{"formula": "ordered MgSiP1.5As0.5", "sg": "C2, No. 5", "case": "Te on the As site (TeAs), 1 in every 8 substituted", "xc": "PET-OMAD-S (machine-learned potential)", "substitution energy [eV]": 0.23}
{"formula": "AuTa8(001) surface", "sg": "I4/mmm, No. 139", "case": "film thickness 5.1 Å", "xc": "DFT-HSE06", "calculated energy band gap [eV]": 0.00}
{"formula": "BiCu2Sc2", "sg": "P4/mbm, No. 127", "case": "neutral Bi vacancy (VBi), 30-atom supercell, referenced to the pure elements", "xc": "GAM", "remark": "doubtful: it includes the strain energy of another functional's geometry", "formation enthalpy [eV]": 2.74}
{"formula": "AuCsS(100) surface", "sg": "Cmcm, No. 63", "case": "film thickness 10.4 Å", "xc": "DFT-PBEsol", "ionization potential [eV]": 4.00}
{"formula": "Sn8Cu5Au3", "sg": "P3m1, No. 156", "case": "neutral Sn vacancy (VSn) (site 6 of 8), supercell of 48 atoms", "xc": "HISS", "N(E) within ~0.4 eV of EF [states/eV per atom]": 0.286}
{"formula": "ZnAgMgSr(11-20) surface", "sg": "R3m, No. 160", "case": "film thickness 9.3 Å", "xc": "DFT-r2SCAN", "N(E) within ~0.2 eV of EF [states/eV per atom]": 0.728}
{"formula": "TiAl3-type InPd3", "sg": "I4/mmm, No. 139", "case": "Ir on the In site (IrIn), 1 in every 8 substituted", "xc": "DFT (LDA)", "N(E) within ~0.4 eV of EF [states/eV per atom]": 0.753}
{"formula": "OsSc6Te2", "sg": "P-62m, No. 189", "case": "I on the Te site (ITe), 1 in every 6 substituted", "xc": "SG4", "remark": "doubtful: it includes the strain energy of another functional's geometry", "substitution energy [eV]": 1.22}
{"formula": "Cu5NiPt2", "sg": "Pmmm, No. 47", "case": "neutral Cu on the Pt site (CuPt), supercell of 32 atoms", "xc": "vdW-DF-cx", "N(E) within ~0.4 eV of EF [states/eV per atom]": 0.846}
{"formula": "ordered Sn0.25Ge0.25Si0.5C", "sg": "I-4, No. 82", "xc": "DFT-r2SCAN", "atomic volume [Å³/atom]": 12.0}
{"formula": "BaMg6Ag4", "sg": "P-6m2", "case": "In substituting for Mg (11-fold site), 1 in 18", "xc": "WC", "N(E) within ~0.4 eV of EF [states/eV per atom]": 0.516}
{"formula": "Ru3RhAl4", "sg": "I4/mmm", "case": "(100) surface, 8.4 Å film", "xc": "HISS", "remark": "doubtful: it includes the strain energy of another functional's geometry", "specific surface energy [J/m2]": 2.59}
{"formula": "SrCaAuP", "sg": "Cm", "xc": "DFT-HSE06", "isotropic shear modulus μ (Hill approximation) [GPa]": 11.82, "Young's modulus E in the Hill approximation [GPa]": 31.53, "alloy formation enthalpy from the R3m parent compounds Sr2AuP and Ca2AuP [meV per atom]": 11.35, "ν (Hill average)": 0.334, "longitudinal wave velocity of the polycrystalline aggregate [km s⁻¹]": 3.107, "speed of sound (shear waves, polycrystal) [km s⁻¹]": 1.553}
{"formula": "ordered Sn0.5Si3Ge2.5C", "sg": "P1, No. 1", "case": "neutral Si vacancy (VSi) (site 2 of 6), supercell of 28 atoms", "xc": "GFN1-xTB (tight binding)", "N(E) within ~0.4 eV of EF [states/eV per atom]": 0.288}
{"formula": "Sc6SeS5(010) surface", "sg": "C2/m, No. 12", "case": "film thickness 11.0 Å", "xc": "DFT-HSE06", "calculated energy band gap [eV]": 0.00}
{"formula": "CuMg15Si8", "sg": "Cm, No. 8", "xc": "r2SCAN+D4", "N(E) within ~0.4 eV of EF [states/eV per atom]": 0.216}
{"formula": "LaSeO3F", "sg": "P-1", "case": "(100) surface, 9.2 Å film", "xc": "DFT-PBEsol", "ionization potential [eV]": 6.92}
{"formula": "Mn2PtNi9", "sg": "Cmmm", "xc": "DFT-HSE06", "N(E) within ~0.4 eV of EF [states/eV per atom]": 0.266, "spin polarization P close to the Fermi level [%]": -24.91, "largest local spin magnetic moment μ_spin [μ_B]": 3.966}
{"formula": "Ir6Zr2B", "sg": "P4/mmm, No. 123", "xc": "HISS", "N(E) within ~0.4 eV of EF [states/eV per atom]": 0.253}
{"formula": "Al3Mo2V2", "sg": "R-3m, No. 166", "case": "neutral Mo vacancy (Vac_Mo), supercell of 28 atoms", "xc": "TM", "N(E) within ~0.4 eV of EF [states/eV per atom]": 0.627}
{"formula": "ordered Sn0.6Ge0.4", "sg": "I-4m2, No. 119", "case": "neutral Ge on the Sn site (GeSn) (site 2 of 3), supercell of 30 atoms", "xc": "r2SCAN+D3(BJ)", "N(E) within ~0.4 eV of EF [states/eV per atom]": 0.066}
{"formula": "Nb5S4", "sg": "I4/m, No. 87", "case": "Cl on the S site (ClS), 1 in every 12 substituted", "xc": "PET-OMat-S (machine-learned potential)", "substitution energy [eV]": 1.26}
{"formula": "Y4Mg5Sr", "sg": "P4/mmm, No. 123", "case": "Lu on the Y site (LuY) (next to 8 Mg and 6 Y), 1 in every 16 substituted", "xc": "DFT-r2SCAN", "N(E) within ~0.4 eV of EF [states/eV per atom]": 0.931}
{"formula": "Cs2BrClF12", "sg": "R-3, No. 148", "xc": "DFT-HSE06", "enthalpy of formation [eV per atom]": -1.29}